Simulation summary

According to rev-vdW-DF2, ordered AlP0.75As0.25 [P3m1] has a softest optical mode frequency at q = 0 (negative if unstable) of 68.68 1/cm.

According to SCAN0, BaSrSnO4 [Cmcm] has a theoretical bandgap energy of 5.61 eV.

At the PBEsol level, chalcostibite CuSbS2 (-1.5% equibiaxial strain in (001)) shows a strain energy per atom of 3.118 meV/atom and an average in-plane normal stress (+ tensile, − compressive) of -1.698 GPa.

According to HISS, GaInMg2Ba [Fmm2] has a theoretical bandgap energy of 0.00 eV.

According to r2SCAN+D3(BJ), Al2MgSe4 [I-42m] has a heat of formation of -1.14 eV atom⁻¹.

According to PBEsol+D3(BJ), In2LiSbTe2 [I-4m2] (-1.5% equibiaxial strain in (110)) has a theoretical minimum direct energy gap of 0.406 eV.

According to PBEsol, YbPtSb [F-43m] has a mean atomic volume of 23.1 Å3/atom.

At the r2SCAN level, Nb2BC [Amm2] shows a softest optical mode frequency at q = 0 (negative if unstable) of 111.4 1/cm.

At the r2SCAN level, InSrClBr2 [P21/m] (+2.4% equibiaxial strain in (001)) shows a softest optical mode frequency at q = 0 (negative if unstable) of 27.54 1/cm, an ε∞ (isotropic average) of 3.473 and a n∞ (orientational average) of 1.864.

According to PBEsol, IrPt3 [Pm-3m] has a room-temperature resistivity of 8.0 micro-ohm cm.

At the HISS level, GaZn2Au [P4/mmm] shows a density of states within about 0.2 eV of the Fermi energy of 0.194 states/eV per atom.

According to HSEsol, Ir2HfSc2 [P-3m1] has a theoretical bandgap energy of 0.00 eV.

At the r2SCAN level, RuLuNaH6 [F-43m] shows a heat of formation of -0.57 eV atom⁻¹.

According to HSE06, TaBaO3 [P4/mmm] has a theoretical bandgap energy of 0.00 eV.

At the LAK level, hexagonal ZrO [P-62m] (-0.8% uniaxial strain along [1-100]) shows a density of states within about 0.2 eV of the Fermi energy of 0.016 states/eV per atom, a strain energy per atom of 0.660 meV/atom and a uniaxial normal stress (compression negative) of -2.423 GPa.

According to PBEsol, BaLaRh2Ge2 [P4mm] has a bulk modulus B0 of 46 GPa.